We ran PBEsol on monoclinic Au7In3 in C2 and found that its electronic DOS in a window of about ±0.2 eV centered on the Fermi energy is 0.283 states/eV per atom.
When AgIn in P4/mmm (-1% biaxial strain in the (100) plane) is calculated with PBEsol, the electronic DOS in a window of about ±0.2 eV centered on the Fermi energy is 0.333 states/eV per atom, the average band velocity magnitude at E_F is 12.00 10⁵ m/s, the strain energy is 0.262 meV atom⁻¹ and the mean in-plane stress (negative in compression) is -0.178 GPa.
When hexagonal Pt4Pb3Si3 in P-6m2 is calculated with r2SCAN+rVV10, the electronic DOS in a window of about ±0.2 eV centered on the Fermi energy is 0.437 states/eV per atom.
We ran MS2 on MnP-type NiSi and found that its electronic DOS in a window of about ±0.2 eV centered on the Fermi energy is 0.245 states/eV per atom.